First-principles data

[DFT-r2SCAN] tetragonal NiPt3 in P4/mmm, no. 123: Ni-projected mean phonon frequency = 200 cm-1, Pt-projected mean phonon frequency = 119 cm-1
[DFT-r2SCAN] tetragonal aluminum monoxycarbide (Al2CO) in I-42d, no. 122: wavenumber ν̃ of the most intense IR line = 476 cm-1, I_IR of the strongest band = 1211 km/mol, IR intensity summed over all modes = 4301 km/mol, highest LO frequency of the IR-active modes = 944 cm-1
[r2SCAN + SOC] monoclinic Ca2ZnPN in P2_1/m, no. 11, electron carriers (remark: The undoped crystal's own electrons and holes change the coefficient by 10 μV/K or more up to 10¹⁸ per cm³ at 900 K, and the second set's often at heavier doping and lower temperature too. Those values hang on the gap, and on giving electrons and holes the same relaxation time. r2SCAN usually makes a gap too narrow. HSE06 gives these bands a gap of 1.69 eV): 900 K Seebeck coefficient when doped to 1e+18 carriers per cubic centimeter = -676 uV/K, 900 K Seebeck coefficient when doped to 1e+19 carriers per cubic centimeter = -557 uV/K, 900 K Seebeck coefficient when doped to 1e+20 carriers per cubic centimeter = -361 uV/K, 900 K Seebeck coefficient when doped to 1e+21 carriers per cubic centimeter = -170 uV/K
[DFT-r2SCAN] rhombohedral Sr6CdSn(BO3)6 in R-3, no. 148, at 600 K: frequency ω at which the normalized cumulative κ_L reaches 50% = 48 cm-1, frequency ω at which the normalized cumulative κ_L reaches 90% = 130 cm-1
[r2SCAN+rVV10] monoclinic TeSe5 in C2, no. 5, at 300 K: cutoff frequency for 50% of the phonon heat transport in 100 nm grains = 37 cm-1, cutoff frequency for 90% of the phonon heat transport in 100 nm grains = 93 cm-1
[DFT-r2SCAN] orthorhombic MoRhP in Pnma, no. 62: phonon energy ħω below which 50% of the resistivity ρ(77 K) arises = 17 meV
[DFT-r2SCAN] InNb3O9 in P21: energy above hull (E_hull) = 58 meV atom⁻¹, cohesive energy = 6.29 eV atom⁻¹, calculated density = 5.66 g/cc
[DFT-r2SCAN] O3-NaRhO2, at 600 K: third- to second-order force ratio F_3/F_2 in percent at classical thermal displacements = 22, Γ_4ph as a percentage of Γ_total for heat-carrying phonons = 22, percentage of lattice thermal conductivity from wave-like tunnelling = 2
[DFT-r2SCAN] orthorhombic BaSr2ZrO5 in Immm, no. 71 (remark: has imaginary modes; without LO-TO splitting): highest phonon wavenumber at q = 0 (without LO–TO splitting) = 613 cm-1
[PBEsol + SOC] tetragonal WSi in P4/nmm, no. 129: electron–phonon coupling constant λ = 0.15, share of the total EPC constant due to the three lowest-frequency phonon branches = 33 %, T_c = 0.00 K, superconducting critical temperature T_c (anisotropic calculation) = 0.00 K, phonon-enhanced Sommerfeld coefficient = 0.95 mJ/(K² mol of formula units), density of states at the Fermi level for both spins = 0.17 per eV per atom
[r2SCAN + SOC] K4PdP2S8 in P-1, holes: 900 K Seebeck coefficient when doped to 1e+18 carriers per cubic centimeter = 789 uV/K, 900 K Seebeck coefficient when doped to 1e+19 carriers per cubic centimeter = 591 uV/K, 900 K Seebeck coefficient when doped to 1e+20 carriers per cubic centimeter = 392 uV/K, 900 K Seebeck coefficient when doped to 1e+21 carriers per cubic centimeter = 194 uV/K
[DFT-r2SCAN] green phase BaHo2CuO5: Ba-projected mean phonon frequency = 102 cm-1, Ho-projected mean phonon frequency = 146 cm-1, Cu-projected mean phonon frequency = 219 cm-1, O-projected mean phonon frequency = 384 cm-1